compound, symmetry, case, method, remark, result
FePt₃Sb₈, "P2/m, no. 10", -, r²SCAN, -, G 54 GPa; modulus of elasticity 138 GPa
ZrV₃O₉, "Cc, no. 9", -, HSE06, the magnetic order is undecided, maximum local magnetic moment 0.66 μ_B; Js 0.05 T; min(E_non-FM) − EFM 0.0 meV per magnetic atom
La₆In₂O, "Fm-3m, no. 225", -, r²SCAN, -, maximum local magnetic moment 0.06 μ_B; Js 0.00 T; absolute spin polarisation at the Fermi level 0.00 %; min(E_non-FM) − EFM -5 meV per magnetic atom
CuIn3, P21/m, -, r²SCAN, -, heat of formation 0.0 eV atom⁻¹
Ti2VMo2, I4/mmm, -, r²SCAN, -, volume 16 Å^3/atom
Hf₃₅As, "P-6m2, no. 187", non-spin-polarized, r²SCAN, -, volume 22 Å^3/atom
Cr2GaC, P63/mmc, (10-10) surface, RPBE, "on (10−10), next to Cr and Ga", "dissociative adsorption barrier of gas-phase N₂ (RPBE) 1.62 eV; dissociation barrier of adsorbed N₂ (RPBE) 1.98 eV; transition-state energy ETS for dissociative adsorption of N₂ with the RPBE functional 1.615 eV; final-state energy EFS for N₂ dissociation (adjacent fragments, RPBE) 0.61 eV"
Sr3MoO6, R-3, -, r²SCAN+rVV10, -, volume 16 Å^3/atom
NaGaTe2, I4/mcm, -, HSE06, -, computed band gap Eg 0.9 eV
La₁₈Ni₁₂O₄₁, "Cm, no. 8", B interstitial, r²SCAN+U, -, volume change on inserting one B atom 27.0 Å³; M_tot(host cell + one B atom) − M_tot(host cell) 0.05 μ_B
Ga₄AsSe₃, "I4/mmm, no. 139", -, r²SCAN+rVV10, -, ρ_calc 6.23 g cm⁻³; energy relative to competing phases 255 meV/atom; crystal binding energy relative to isolated atoms 3.27 eV atom⁻¹; density of states at the Fermi level 0.27 per eV per atom
LiBaAs, "P-6m2, no. 187", -, HSE06 with spin-orbit coupling, -, HSE06 direct–fundamental gap difference including SOC 0.00 eV; HSE06 energy gap without minus with spin-orbit interaction 0.02 eV